* ZrVMn4 (R3m): r²SCAN plasma frequency 3.23 eV, rms Fermi velocity 2.84 ×10⁵ m/s, resistivity times mean free path 14.2 ×10⁻¹⁶ Ω m², lowest plasma frequency 3.05 eV, highest plasma frequency 3.56 eV, resistivity times mean free path along best axis 11.9 ×10⁻¹⁶ Ω m²
* strontium silver oxide SrAgO2 (P4/mmm, tetragonal): r²SCAN plasma frequency 4.52 eV, rms Fermi velocity 8.87 ×10⁵ m/s, resistivity times mean free path 21.6 ×10⁻¹⁶ Ω m², lowest plasma frequency 0.69 eV, highest plasma frequency 5.52 eV, resistivity times mean free path along best axis 14.5 ×10⁻¹⁶ Ω m²
* intermetallic LaPdPt4 (P-6m2, hexagonal): r²SCAN plasma frequency 4.43 eV, rms Fermi velocity 4.73 ×10⁵ m/s, resistivity times mean free path 12.5 ×10⁻¹⁶ Ω m², lowest plasma frequency 3.97 eV, highest plasma frequency 5.22 eV, resistivity times mean free path along best axis 8.52 ×10⁻¹⁶ Ω m²
* bismuth nickel telluride BiNi2Te3 (P-3m1, trigonal): r2SCAN+rVV10 plasma frequency 4.13 eV, rms Fermi velocity 5.16 ×10⁵ m/s, resistivity times mean free path 16.0 ×10⁻¹⁶ Ω m², lowest plasma frequency 3.30 eV, highest plasma frequency 4.49 eV, resistivity times mean free path along best axis 13.8 ×10⁻¹⁶ Ω m²